| Compound | Case | Method | Remark | Result |
|---|---|---|---|---|
| amorphous phase of InGaZnO$_{4}$ (3 K/ps quench) | O atom (neighbours Ga at 1.80 Å (which has 4 O), Zn at 1.99 Å (4 O), In at 2.16 Å (6 O)), defect-free, quenched sample 2, 1 eV broadening, energy scale calibrated to ZnO's measured peak | r²SCAN with half a core hole | such values missed their lab check; a learned potential made the glass | onset energy of the oxygen K-edge NEXAFS spectrum at the 0.25 Mb level 532.16 eV; center of gravity of the O K-edge absorption from 528 to 548 eV 538.80 eV; photon energy of the 1st of 3 absorption maxima at the oxygen K edge 534.9 eV; O K-edge photoabsorption peak location (no. 2 of 3) 537.6 eV; O K-edge XAS peak energy E$_{peak}$ (3rd of 3) 546.3 eV |
| a-In–Ga–Zn–O with cation ratio In:Ga:Zn = 10:1:1 | O atom (neighbours In at 2.05 Å (which has 4 O), In at 2.05 Å (5 O), In at 2.07 Å (5 O)), defect-free, quenched sample 3, 1 eV broadening, energy scale calibrated to ZnO's measured peak | LAK with a full core hole on r²SCAN geometries | such values missed their lab check; a learned potential made the glass | onset energy of the oxygen K-edge NEXAFS spectrum at the 0.25 Mb level 531.22 eV; center of gravity of the O K-edge absorption from 528 to 548 eV 538.12 eV; photon energy of the 1st of 3 absorption maxima at the oxygen K edge 532.4 eV; O K-edge photoabsorption peak location (no. 2 of 3) 535.5 eV; O K-edge XAS peak energy E$_{peak}$ (3rd of 3) 538.8 eV |
| a-In–Ga–Zn–O with cation ratio In:Ga:Zn = 1:1:4 | O atom (neighbours Zn at 1.87 Å (which has 4 O), Zn at 2.07 Å (4 O), In at 2.10 Å (5 O), Zn at 2.44 Å (5 O); 3.99 Å from the defect) at an O vacancy (charge 0; the missing O was bonded to 1 Ga and 2 Zn; nearest metals Ga at 1.5 Å, Zn at 1.7 Å, Zn at 1.7 Å, Zn at 3.4 Å and Zn at 3.4 Å), 1 eV broadening, energy scale calibrated to ZnO's measured peak | r²SCAN with half a core hole | such values missed their lab check; a learned potential made the glass | onset energy of the oxygen K-edge NEXAFS spectrum at the 0.25 Mb level 530.98 eV; center of gravity of the O K-edge absorption from 528 to 548 eV 538.37 eV; photon energy of the 1st of 4 absorption maxima at the oxygen K edge 534.3 eV; O K-edge photoabsorption peak location (no. 2 of 4) 536.4 eV; O K-edge XAS peak energy E$_{peak}$ (3rd of 4) 539.2 eV; 4th peak energy in O K-XANES (of 4 peaks) 547.0 eV |
| a-In–Ga–Zn–O with cation ratio In:Ga:Zn = 1:3:2 | O atom (neighbours Ga at 1.81 Å (which has 3 O), Ga at 1.90 Å (4 O), Zn at 2.09 Å (4 O); 2.7 Å from the defect) at an O vacancy (charge +2; the missing O was bonded to 2 Ga and 1 Zn; nearest metals Ga at 2.3 Å, Zn at 2.7 Å, Ga at 3.2 Å, Ga at 3.4 Å and Zn at 3.5 Å), 1 eV broadening, energy scale calibrated to ZnO's measured peak | r²SCAN with half a core hole | such values missed their lab check; a learned potential made the glass | onset energy of the oxygen K-edge NEXAFS spectrum at the 0.25 Mb level 531.72 eV; center of gravity of the O K-edge absorption from 528 to 548 eV 538.58 eV; photon energy of the 1st of 2 absorption maxima at the oxygen K edge 535.6 eV; O K-edge photoabsorption peak location (no. 2 of 2) 544.8 eV |
| a-In–Ga–Zn–O with cation ratio In:Ga:Zn = 4:1:1 | O atom (neighbours Ga at 1.96 Å (which has 4 O), Zn at 2.01 Å (4 O), In at 2.05 Å (4 O); 1.81 Å from the defect) at an O vacancy (charge +2; the missing O was bonded to 3 In and 1 Ga; nearest metals Ga at 1.6 Å, In at 2.1 Å, In at 2.5 Å, In at 2.8 Å and In at 3.3 Å), 1 eV broadening, energy scale calibrated to ZnO's measured peak | LAK with a full core hole on r²SCAN geometries | such values missed their lab check; a learned potential made the glass | onset energy of the oxygen K-edge NEXAFS spectrum at the 0.25 Mb level 531.07 eV; center of gravity of the O K-edge absorption from 528 to 548 eV 538.53 eV; photon energy of the 1st of 4 absorption maxima at the oxygen K edge 533.7 eV; O K-edge photoabsorption peak location (no. 2 of 4) 538.5 eV; O K-edge XAS peak energy E$_{peak}$ (3rd of 4) 542.4 eV; 4th peak energy in O K-XANES (of 4 peaks) 546.1 eV |
| indium gallium oxide (amorphous, 1 In per 1 Ga) | O atom (neighbours Ga at 1.89 Å (which has 5 O), In at 2.13 Å (5 O), In at 2.14 Å (6 O)), defect-free, quenched sample 4, 1 eV broadening, energy scale calibrated to ZnO's measured peak | LAK with a full core hole on r²SCAN geometries | such values missed their lab check; a learned potential made the glass | onset energy of the oxygen K-edge NEXAFS spectrum at the 0.25 Mb level 531.41 eV; center of gravity of the O K-edge absorption from 528 to 548 eV 538.43 eV; photon energy of the 1st of 3 absorption maxima at the oxygen K edge 533.4 eV; O K-edge photoabsorption peak location (no. 2 of 3) 535.4 eV; O K-edge XAS peak energy E$_{peak}$ (3rd of 3) 541.9 eV |
| a-In–Ga–Zn–O with cation ratio In:Ga:Zn = 2:1:2 | O atom (neighbours Ga at 1.82 Å (which has 4 O), Zn at 1.99 Å (4 O), In at 2.06 Å (5 O)), defect-free, quenched sample 1, 1 eV broadening, energy scale calibrated to ZnO's measured peak | r²SCAN with half a core hole | such values missed their lab check; a learned potential made the glass | onset energy of the oxygen K-edge NEXAFS spectrum at the 0.25 Mb level 531.87 eV; center of gravity of the O K-edge absorption from 528 to 548 eV 538.60 eV; photon energy of the 1st of 3 absorption maxima at the oxygen K edge 535.2 eV; O K-edge photoabsorption peak location (no. 2 of 3) 537.7 eV; O K-edge XAS peak energy E$_{peak}$ (3rd of 3) 541.0 eV |
| indium gallium oxide (amorphous, 3 In per 1 Ga) | O atom (neighbours Ga at 1.87 Å (which has 4 O), Ga at 2.05 Å (5 O), In at 2.10 Å (5 O)), defect-free, quenched sample 2, 1 eV broadening, energy scale calibrated to ZnO's measured peak | r²SCAN with a full core hole | such values missed their lab check; a learned potential made the glass | onset energy of the oxygen K-edge NEXAFS spectrum at the 0.25 Mb level 532.13 eV; center of gravity of the O K-edge absorption from 528 to 548 eV 538.39 eV; photon energy of the 1st of 3 absorption maxima at the oxygen K edge 535.1 eV; O K-edge photoabsorption peak location (no. 2 of 3) 538.8 eV; O K-edge XAS peak energy E$_{peak}$ (3rd of 3) 544.0 eV |